Calculated properties

wet-etch step in which HF and H₃O⁺ in water jointly break the Zr-O bond of the ZrO₂ cluster model ZrF₃-OZr(OH)₃, pathway via initial coordination of the entering group to the metal, an alternative to the lowest one located, 3 additional explicit waters, preassembled etchant at 1 mol/L by ωB97M-V/SMD//B3LYP-D4 (remark: this method missed its lab check; the metal has fewer neighbors than in many solids, so may react far more easily than its film; the metal may hold too few waters; ωB97M-V's barriers on metals are below measured ones; forms with a further bridge, which can be much lower, were left out) -> ΔG‡(25 °C, largest rise from reactants or any earlier minimum) 40.7 kJ mol⁻¹
HCOOH* → HCOO* + H* on Mo(321) precovered with 1.2 C₆H₆/nm², cell cross-section 1.67 nm^2 by harmonic transition-state theory on optB88-vdW//rev-vdW-DF2 (remark: the same calculation in rev-vdW-DF2 missed its lab check on clean surfaces' barriers) -> log10(kf/s⁻¹) at 200 °C 8.6, log10(kf/s⁻¹) at 300 °C 9.3, log10(kf/s⁻¹) at 400 °C 9.8, common logarithm of the rate constant of the back reaction in s⁻¹ per site, at 300 °C and unit coverages -5.2
α-quartz SiO₂ (P3₂21, trigonal), sulfur–sulfur complex (S(O)–S(O)), charge +1, spin 1/2, about C2 symmetry, nucleus: O with 2 Si at 1.60 to 1.63 Å, 3.06 Å from the atom with the most spin, mean of 2 alike by HSE06 hybrid DFT -> principal component of A(¹⁷O) with the smallest absolute value -1.06 MHz, oxygen-17 hyperfine interaction tensor eigenvalue with the middle absolute value -1.13 MHz, ¹⁷O HFC principal value Aii (greatest in magnitude) -4.19 MHz, core-polarisation term of the isotropic ¹⁷O HFCC 0.71 MHz
GaN(101̄0) passivated with a single NH₂ on every outermost Ga and a single H on every outermost N, etch step *Ga + *NH + HCl(g) + H2O(g) → *Ga-Cl + *NH-H + H2O(g) (HCl splitting its H-Cl bond over Ga and NH, with H2O as the proton's relay), supercell cross-section 0.99 nm² by rev-vdW-DF2//r²SCAN+rVV10 (remark: not checked against measurements) -> ΔE_rxn with reactants and products at infinite separation 0.92 eV
Ir interstitial in a-ZrO₂, charge state q = 0, arithmetic mean over cells by r2SCAN meta-GGA (remark: not checked against measurements; a learned potential made the glass; a lower path may be missing) -> energy barrier to migrate 10 Å from the most stable site 2.64 eV
wurtzite AlN (P63mc), C on Al's site, charge 0, Cs symmetry, local vibrational mode: the 2nd highest of 3 by PBEsol at r²SCAN's lattice -> harmonic wavenumber ν̃ 992 cm⁻¹
bare Cu(111), ordered monolayer of the phosphonic acid C2H7O3P (R-PO(OH)2 → RPO3H* + ½ H2, R = ethyl) by BEEF-vdW on rev-vdW-DF2 geometries (remark: not checked against measurements; a small difference, which magnifies errors) -> grafting energy per additional molecule between grafting densities of 4.55 and 5.21 nm⁻² (negative = favourable) 0.5 eV
reaction Co(acac)3* → Co(CH3C(O)CHC(CH2)O)(acac)2* + H* on Co/Si-terminated CoSi(100) precovered with 1.3 acac per nm², 1.56 nm² cell, acac: acetylacetonate by rev-vdW-DF2 -> TS C···H distance (bond cleavage) 1.68 Å, absolute value of the transition-state imaginary frequency, frozen slab 600 cm⁻¹, transition-state net Bader charge of the adsorbate -1.10 e, change in forward activation energy on including zero-point energy -0.15 eV
CH₃CC(a) → CH₂CC(a) + H(a) on HfN(100)-Hf/N by rev-vdW-DF2 (remark: this method missed its lab check) -> activation barrier relative to the adsorbed reactant 1.06 eV
TaO(OH)₂-OTaO(OH)₂ cluster model of Ta₂O₅ at the first transition state of tantalum–oxygen bond scission by HF₂⁻ in water, no further explicit waters, etchant at 1 mol/L, a path on which the metal first binds the new group; at this point: Ta-F forms and H transfer by ωB97M-V/SMD//B3LYP-D4 -> Wiberg bond index of the Ta–O bond to the leaving group 0.86, IAO-derived charge of the tantalum center 1.99 e, charge of the departing O atom in the intrinsic atomic orbital basis -0.83 e, Wiberg bond order of the Ta–F bond being formed 0.04
one Pb atom on suspended single-layer 1H-WSe₂ with a vacancy cluster of one W plus its six nearest-neighbour Se atoms by r²SCAN+rVV10 (remark: this method missed its lab check; the empty opening is metastable) -> adsorption energy at the most stable site, relative to the isolated atom (positive = bound) 6.35 eV, energy relative to bulk Pb at its deepest site -3.25 eV, energy at the most stable site relative to an adatom on the pristine sheet -5.43 eV
hydroxylated alpha-Al₂O₃ (0001) surface with 15.3 bridging OH groups per square nanometre, reaction Co(CO)3(NO) → Co(CO)2(NO)* + CO (neutral ligand's displacement), periodic surface cell, 1.37 nm² by rev-vdW-DF2//r²SCAN+rVV10 (remark: not checked against measurements) -> adsorption energy prior to reaction, negative for binding -0.38 eV, energy of the separated products relative to the separated reactants 0.56 eV, reaction energy at the most stable site found, from separated reactants to separated products 0.52 eV, ΔE_rxn from the separated reactants to the adsorbed products, prior to desorption 0.35 eV, energy of desorption of the gaseous product 0.21 eV
anatase TiO₂ supercell of 16 formula units with 1 In substituting for Ti and 1 Cl for O, lowest-energy configuration found, zero stress, space group Pm, axes of the ideal anatase cell with a ≤ b by DFT-LDA (remark: the same calculation in PBEsol on the r2SCAN+rVV10 structure missed its lab check) -> optical dielectric constant along the a axis 6.81, electronic dielectric constant ε∞ along b 6.50, ε∞ along c 6.14
Hf at the (112̄2)[11̄00] symmetric tilt grain boundary of hcp Ru, 1 solute atom per 0.95 nm² by DFT (PBEsol) (remark: only its sign in r2SCAN was checked against measurements) -> Rice-Wang change in cleavage work per impurity atom (negative when embrittling), impurity at its minimum-energy site on either cleaved surface -0.74 eV
the reaction CH2CHCH* + O* → CH2CHC* + OH* on Pt(111) by harmonic transition-state theory on RPBE//rev-vdW-DF2 -> base-10 logarithm of the per-site forward rate constant in s⁻¹ at 200 °C and unit coverages -0.1, base-10 logarithm of the per-site forward rate constant in s⁻¹ at 300 °C and unit coverages 2.3, base-10 logarithm of the per-site forward rate constant in s⁻¹ at 400 °C and unit coverages 4.0, common logarithm of the rate constant of the back reaction in s⁻¹ per site, at 300 °C and unit coverages 0.7
gaseous Fe(C6H6)(C4H6)⁺, doublet, cation of: (benzene)(butadiene)iron by r²SCAN-D4//ωB97X-D3(BJ) -> electronic energy of the quartet relative to the doublet 0.70 eV
rutile TiO2 (P42/mnm), Rh on Ti's site, charge +1, spin 1, about Cs symmetry, nucleus: O with 1 Rh at 1.96 Å and 2 Ti at 1.96 to 2.00 Å, 1.96 Å from the atom with the most spin, mean of 4 alike by PBEsol on HSE06 geometries -> isotropic ¹⁷O hyperfine constant A_iso -2.42 MHz, uniaxial hyperfine constant b of the oxygen-17 nucleus (A∥ = a + 2b) -7.82 MHz, oxygen-17 quadrupole coupling constant (QCC) -4.66 MHz, site spin magnetisation (Voronoi-cell integration) 0.095 electrons
a single Nb adatom on Ta(100) by transition-state theory on PBEsol with r²SCAN+rVV10's prefactor (remark: the same calculation in r2SCAN+rVV10 missed its lab check on barriers) -> rate constant k_hop(25 °C) per path, easiest direction 0.017 s⁻¹, rate constant k_hop(100 °C) per path, easiest direction 12 s⁻¹, rate constant k_hop(250 °C) per path, easiest direction 22000 s⁻¹, rate constant k_hop(400 °C) per path, easiest direction 1.4e+06 s⁻¹
4H-SiC (P6₃mc, hexagonal), phosphorus–boron complex (P(Si)–B(Si)), 4H polytype, charge 0, Cs symmetry, atom: the defect's P, with 4 C as neighbours by r2SCAN meta-GGA (remark: the defect has a further local mode, which wasn't calculated) -> on-site IFC along the stiffest principal axis (rest of the lattice fixed) 30.6 eV/Å², second-largest eigenvalue of the single-atom Hessian (all other atoms frozen) 30.3 eV/Å², lowest eigenvalue of the single-atom Hessian (all other atoms frozen) 27.7 eV/Å²
the aqueous cleavage of the Ga-O bond of Ga(OH)2(H2O)-OGa(OH)2(H2O) (a cluster model of Ga2O3) by H2SO4, 3 further explicit waters, etchant at 1 mol/L, its parts already together, a path on which the metal first binds the new group by ωB97M-V/C-PCM//B3LYP-D4 (remark: this method missed its lab check; the change with temperature is unreliable; the metal has fewer neighbors than in many solids, so may react far more easily than its film; the metal may hold too few waters; ωB97M-V's barriers on metals are below measured ones; forms with a further bridge, which can be much lower, were left out) -> per-bond log10 TST rate (rate in s⁻¹) for 1 M preassociated etchant at T = 80 °C 3.5, per-bond log10 TST rate (rate in s⁻¹) for 1 M preassociated etchant at T = 160 °C 5.2
MgO, scandium–gallium complex (Sc(Mg)–Ga(Mg)), charge -1, spin 1/2, about C2v symmetry, nucleus: Sc with 6 O at 2.15 to 2.32 Å, part of the defect and with the most spin by DD-PBE0 on HSE06 geometries (remark: not checked against measurements; the sign means little, as η is near 1) -> CQ(⁴⁵Sc) -8.31 MHz
Si interstitial in a-Pd₈₀Si₂₀, initially placed in the largest voids and relaxed, averaged over sites by r2SCAN meta-GGA (remark: a learned potential made the glass) -> q_Bader(Si) at the lowest-barrier saddle point 1.30 e, VB(Si) at the TS of the lowest-Ea hop 9.1 Å³, Si magmom at the transition state of the easiest hop 0 μB, d_min(Si–X), X = any atom, at the lowest-energy-barrier saddle point 2.26 Å
SiO₂-on-Si(001) system compressed by 1.5% along both in-plane axes, interstitial H (charge +1; 4.8 Å into the amorphous SiO2 from the interface; nearest its centre are H at 0.0 Å, O at 1.0 Å and O at 1.4 Å) in a stack by PBEsol on HSE06 geometries (remark: atoms' shifts narrowly missed their lab check; one small model of the interface) -> defect-induced initial-state O 1s core-level shift for one atom 1.0 Å from the defect center 2.92 eV, defect-induced initial-state O 1s core-level shift for one atom 1.4 Å from the defect center 1.86 eV, defect-induced initial-state Si 2p core-level shift for one atom 2.3 Å from the defect center 1.45 eV, defect-induced initial-state O 1s core-level shift for one atom 2.4 Å from the defect center 1.29 eV, defect-induced initial-state Si 2p binding-energy shift for one atom 2.4 Å from the defect center (lower-valued of 2 site types at that distance) 1.24 eV, initial-state Si 2p core-electron binding energy shift (ΔCEBE) induced by the defect on one atom lying 2.4 Å from its centre, the higher in value of 2 classes at that radius 1.36 eV
porous OSG (SiCOH) network of composition Si₂₇C₁₈O₄₅H₅₄ with three Si atoms for every two methyl groups, reaction Si-CH3 + CH3OH → Si-OCH3 + CH4 of one molecule with one Si-CH3 bond, single site chosen for a low-energy product: bond length 1.85 Å, Si under attack with 3 O and 1 C neighbors, departing C with 3 H and 1 Si neighbors and angles to the bond of 111°, 111° and 112° by PBE0-D3(BJ) on r²SCAN+rVV10 geometries (remark: not checked against measurements; the glass is a bond-switching model) -> pre-reactive complex energy relative to the separated reactants (free molecule and empty glass) -0.42 eV